First-principles data

We ran r2SCAN on a SnAg₂Pd₃(001) slab (No. 10) (t_film = 6.9 Å) and found that its work function Φ is 4.6 eV.